With r2SCAN+rVV10, we obtain for the etch step (*Si)2(*SiH)SiF + HF(g) + H2O(g) → (*Si)2SiF2 + *SiH2 + H2O(g) (HF breaking the Si-Si dimer bond, with H2O as the proton's relay) on silicon (100)-(2×1) with a single hydrogen on each dimer atom (surface unit cell of 1.18 nm²) a silicon-fluorine distance in the transition-state geometry, for the bond that forms of 1.67 Å, an oxygen-hydrogen distance in the transition-state geometry, for the bond that forms of 1.01 Å, a silicon-hydrogen distance in the transition-state geometry, for the bond that forms of 2.09 Å, a r(F-H) at the TS, bond broken of 1.52 Å, a r(O-H) at the TS, bond broken of 1.05 Å and a Si–Si distance at the saddle point, bond broken by the reaction of 3.28 Å. Calculations on the etch step (*O)3Si(OH) + HF(g) → (*O)2SiF(OH) + *OH (HF breaking the Si-O back bond, with a neighbouring group of the surface as the proton's relay) on amorphous SiO2 with 4.1 OH per nm² (at a site where one Si atom starts bonded to O at 1.59, O at 1.61, O at 1.64, O at 1.65 Å, 1.45 nm² cell) with r2SCAN+rVV10 (remark: one patch of a glass that a learned potential made; one site of one small amorphous model; the surface is metastable, as it has a lower form) yield a silicon-fluorine distance in the transition-state geometry, for the bond that forms of 1.73 Å, a O-H distance at the transition state (a bond that the reaction forms, shorter of two) of 0.99 Å, a O-H distance at the transition state (a bond that the reaction forms, longer of two) of 1.55 Å, a r(F-H) at the TS, bond broken of 1.76 Å, a r(O-H) at the TS, bond broken of 1.05 Å and a r(Si-O) at the TS, bond broken of 1.79 Å.